the study of doping limits (r2SCAN, against HSE06's band edges) predicts that Ag2Ga2Se3S in C2 has a n-type doping limit below the conduction-band bottom of 0.368 eV and a p-type doping limit above the valence-band top of -0.16 eV. the study of doping limits (r2SCAN, against HSE06's band edges) gives ZnInAlO4 in Cmcm a n-type doping limit below the conduction-band bottom of -0.22 eV and a p-type doping limit above the valence-band top of 1.13 eV. the study of doping limits (r2SCAN, against HSE06's band edges) predicts that γ-Ge3N4 has a n-type doping limit below the conduction-band bottom of -0.30 eV and a p-type doping limit above the valence-band top of 0.52 eV. the study of doping limits (r2SCAN, against HSE06's band edges) predicts that strontium tungsten oxide (SrW2O6) in C2/m has a n-type doping limit below the conduction-band bottom of -0.13 eV and a p-type doping limit above the valence-band top of 1.03 eV. the study of doping limits (r2SCAN, against HSE06's band edges) predicts that Ag2BeSiO4 in I-4 has a n-type doping limit below the conduction-band bottom of 0.63 eV and a p-type doping limit above the valence-band top of 0.64 eV. the study of doping limits (r2SCAN+rVV10, against HSE06's band edges) predicts that GaSiTe in R-3m has a n-type doping limit below the conduction-band bottom of 0.19 eV and a p-type doping limit above the valence-band top of -0.80 eV. the study of doping limits (r2SCAN, against HSE06's band edges) gives yttrium indium sulfide (YIn3S6) in R3 a n-type doping limit below the conduction-band bottom of -0.46 eV and a p-type doping limit above the valence-band top of 0.86 eV. the study of doping limits (r2SCAN+rVV10, against HSE06's band edges) predicts that bismuth gallium selenide (BiGa2Se4) in P4/nnc has a n-type doping limit below the conduction-band bottom of 0.66 eV. the study of doping limits (r2SCAN+rVV10, against HSE06's band edges) gives AgInTeS in I212121 a n-type doping limit below the conduction-band bottom of 0.12 eV, a p-type doping limit above the valence-band top of 0.22 eV and a higher doping limit of 0.22 eV. the study of doping limits (r2SCAN+rVV10, against HSE06's band edges) predicts that ordered Hg0.75Cd0.25Te in P-43m has a n-type doping limit below the conduction-band bottom of -0.52 eV, a p-type doping limit above the valence-band top of -0.30 eV and a lower doping limit of -0.52 eV. the study of doping limits (r2SCAN, against HSE06's band edges) gives La2(SeO3)3 in Pnma a n-type doping limit below the conduction-band bottom of 1.43 eV and a p-type doping limit above the valence-band top of 1.13 eV. the study of doping limits (r2SCAN+rVV10, against HSE06's band edges) gives olivine-type Mg2GeSe4 a n-type doping limit below the conduction-band bottom of 0.29 eV and a p-type doping limit above the valence-band top of 0.18 eV. the study of doping limits (r2SCAN+rVV10, against HSE06's band edges) gives MgHg2Te3 in Cc a n-type doping limit below the conduction-band bottom of -0.087 eV and a p-type doping limit above the valence-band top of 0.02 eV. the study of doping limits (r2SCAN+rVV10, against HSE06's band edges) gives defect chalcopyrite HgAl2Te4 a n-type doping limit below the conduction-band bottom of 0.35 eV, a p-type doping limit above the valence-band top of 0.37 eV and a lower doping limit of 0.35 eV. the study of doping limits (r2SCAN+rVV10, against HSE06's band edges) gives copper indium sulfide (CuIn5S8) in F-43m a n-type doping limit below the conduction-band bottom of -0.565 eV and a p-type doping limit above the valence-band top of 0.52 eV. the study of doping limits (r2SCAN, against HSE06's band edges) gives Ga2SbP in I-42d a n-type doping limit below the conduction-band bottom of 0.08 eV and a p-type doping limit above the valence-band top of -0.76 eV. the study of doping limits (r2SCAN+rVV10, against HSE06's band edges) gives ordered Zr0.5Ti0.5S3 in Pm a n-type doping limit below the conduction-band bottom of -0.72 eV and a p-type doping limit above the valence-band top of -0.36 eV. the study of doping limits (r2SCAN+rVV10, against HSE06's band edges) gives ZnCN2 in I-42d a n-type doping limit below the conduction-band bottom of 0.87 eV, a p-type doping limit above the valence-band top of 1.31 eV and a higher doping limit of 1.31 eV. the study of doping limits (r2SCAN, against HSE06's band edges) predicts that ordered Mg0.5Hg0.5S in I-42d has a n-type doping limit below the conduction-band bottom of -0.16 eV. the study of doping limits (r2SCAN, against HSE06's band edges) predicts that Cu10Hg3Zn2Sn5S20 in C2 has a n-type doping limit below the conduction-band bottom of 0.17 eV and a p-type doping limit above the valence-band top of 0.22 eV. the study of doping limits (r2SCAN+rVV10, against HSE06's band edges) gives silver indium aluminum selenide (Ag2InAlSe4) in I-4 a n-type doping limit below the conduction-band bottom of 0.337 eV and a p-type doping limit above the valence-band top of 0.10 eV. the study of doping limits (r2SCAN, against HSE06's band edges) gives lanthanum zinc oxide (La2ZnO4) in Pnma a n-type doping limit below the conduction-band bottom of 0.87 eV, a p-type doping limit above the valence-band top of 1.16 eV and a lower doping limit of 0.87 eV. the study of doping limits (r2SCAN, against HSE06's band edges) predicts that zinc indium tin phosphide (ZnIn2SnP4) in I-42m has a n-type doping limit below the conduction-band bottom of 0.19 eV and a p-type doping limit above the valence-band top of 0.38 eV. the study of doping limits (r2SCAN+rVV10, against HSE06's band edges) predicts that copper tin phosphide (Cu4SnP10) in R3m has a n-type doping limit below the conduction-band bottom of -0.71 eV. the study of doping limits (r2SCAN, against HSE06's band edges) gives wurtzite-stannite Cu2ZnSiS4 a n-type doping limit below the conduction-band bottom of 1.50 eV and a p-type doping limit above the valence-band top of 0.14 eV. the study of doping limits (r2SCAN, against HSE06's band edges) gives AgZnGaTe3 in Cm a n-type doping limit below the conduction-band bottom of 0.33 eV and a p-type doping limit above the valence-band top of -0.21 eV. the study of doping limits (r2SCAN, against HSE06's band edges) gives cesium platinum carbide (Cs2PtC2) in P-3m1 a n-type doping limit below the conduction-band bottom of -0.43 eV, a p-type doping limit above the valence-band top of 0.27 eV and a higher doping limit of 0.27 eV. the study of doping limits (r2SCAN+rVV10, against HSE06's band edges) gives In3SbS6 in P21/m a n-type doping limit below the conduction-band bottom of 0.84 eV and a p-type doping limit above the valence-band top of 0.78 eV. the study of doping limits (r2SCAN, against HSE06's band edges) gives PbSb2O6-type CaSb2O6 in P-31m a n-type doping limit below the conduction-band bottom of -0.53 eV and a p-type doping limit above the valence-band top of 1.27 eV. the study of doping limits (r2SCAN+rVV10, against HSE06's band edges) predicts that Ba2SeO5 in I4mm has a n-type doping limit below the conduction-band bottom of 1.52 eV. the study of doping limits (r2SCAN+rVV10, against HSE06's band edges) predicts that lithium tin selenide (Li2SnSe3) in Cc has a n-type doping limit below the conduction-band bottom of -0.02 eV, a p-type doping limit above the valence-band top of 0.48 eV and a lower doping limit of -0.02 eV. the study of doping limits (r2SCAN, against HSE06's band edges) gives SrGa2O4 in P21/c a n-type doping limit below the conduction-band bottom of -0.10 eV.